compound, symmetry, functional, result
LaPd4In6, I-42m, r²SCAN, Pd–In nearest-neighbor distance 2.65 Å; La–Pd nearest-neighbor distance 3.30 Å
LiAgBa2Br6, P2_1/c, r²SCAN+rVV10, Li–Br nearest-neighbor distance 2.61 Å; Ag–Br nearest-neighbor distance 2.75 Å; Ba–Br nearest-neighbor distance 3.23 Å
Ag4Sb3Se8, R-3m, r²SCAN+rVV10, Ag–Se nearest-neighbor distance 2.53 Å; first-neighbor distance r(Ag–Ag) 2.75 Å; Sb–Se nearest-neighbor distance 2.81 Å
Nb3Br8 (triniobium octabromide), R-3m, r²SCAN+rVV10, Nb–Br nearest-neighbor distance 2.57 Å
Ni2MnTi3(PO4)6, R3, r²SCAN+U, P–O nearest-neighbor distance 1.48 Å; Ti–O nearest-neighbor distance 1.86 Å; Mn–O nearest-neighbor distance 2.03 Å; Ni–O nearest-neighbor distance 2.09 Å
Zr3Fe2Cu, P4/mmm, r²SCAN, Zr–Fe nearest-neighbor distance 2.74 Å; Zr–Cu nearest-neighbor distance 2.84 Å
Rb2TiHF7, P2_1/m, r²SCAN, H–F nearest-neighbor distance 0.96 Å; Ti–F nearest-neighbor distance 1.86 Å; Rb–F nearest-neighbor distance 2.85 Å
CeAsTe, I4/mmm, r²SCAN+rVV10, first-neighbor distance r(As–As) 2.97 Å; Ce–As nearest-neighbor distance 3.07 Å; Ce–Te nearest-neighbor distance 3.18 Å
K2Ge(IO3)6, R-3, r²SCAN, I–O nearest-neighbor distance 1.81 Å; Ge–O nearest-neighbor distance 1.90 Å; K–O nearest-neighbor distance 2.76 Å
Bi2PdO4, Pbca, r²SCAN, Pd–O nearest-neighbor distance 2.02 Å; Bi–O nearest-neighbor distance 2.12 Å
TiVMo3, Cmcm, r²SCAN, V–Mo nearest-neighbor distance 2.62 Å; first-neighbor distance r(Mo–Mo) 2.66 Å; Ti–Mo nearest-neighbor distance 2.69 Å
VCoAs, P-62m, r²SCAN, Co–As nearest-neighbor distance 2.32 Å; V–As nearest-neighbor distance 2.50 Å
Ru2ZrAl, P4/mmm, r²SCAN, Ru–Al nearest-neighbor distance 2.66 Å; Ru–Zr nearest-neighbor distance 2.77 Å
Pd13Sn2, P-1, r²SCAN, first-neighbor distance r(Pd–Pd) 2.77 Å; Pd–Sn nearest-neighbor distance 2.78 Å
Na3PmBi2Te6, C2/m, r²SCAN+rVV10, Bi–Te nearest-neighbor distance 3.14 Å; Pm–Te nearest-neighbor distance 3.16 Å; Na–Te nearest-neighbor distance 3.19 Å
SrCaLa2In4, R-3m, r²SCAN, La–In nearest-neighbor distance 3.36 Å; Ca–In nearest-neighbor distance 3.38 Å; Sr–In nearest-neighbor distance 3.44 Å
Sr3Ag2Ge4, C2/m, r²SCAN, first-neighbor distance r(Ge–Ge) 2.44 Å; Ag–Ge nearest-neighbor distance 2.54 Å; Sr–Ge nearest-neighbor distance 3.39 Å
C15H13N3, P-1, r²SCAN+rVV10, C–H nearest-neighbor distance 1.08 Å; C–N nearest-neighbor distance 1.32 Å
Tl2FeSnF6, Pmmn, r²SCAN+U, Fe–F nearest-neighbor distance 2.01 Å; Sn–F nearest-neighbor distance 2.09 Å; Tl–F nearest-neighbor distance 2.61 Å
Ti2CoNi, P4/mmm, r²SCAN, Ti–Co nearest-neighbor distance 2.58 Å; Ti–Ni nearest-neighbor distance 2.59 Å
RhPt12Sb3, P4/mmm, r²SCAN, Pt–Sb nearest-neighbor distance 2.73 Å; first-neighbor distance r(Pt–Pt) 2.79 Å; Rh–Pt nearest-neighbor distance 2.79 Å
Li4HfVO6, C2, r²SCAN+U, V–O nearest-neighbor distance 1.88 Å; Li–O nearest-neighbor distance 2.03 Å; Hf–O nearest-neighbor distance 2.05 Å
Tl3AgF6, C2/m, r²SCAN, Tl–F nearest-neighbor distance 2.17 Å; Ag–F nearest-neighbor distance 2.38 Å
NbWRh6, P-6m2, r²SCAN, first-neighbor distance r(Rh–Rh) 2.69 Å; W–Rh nearest-neighbor distance 2.70 Å; Nb–Rh nearest-neighbor distance 2.71 Å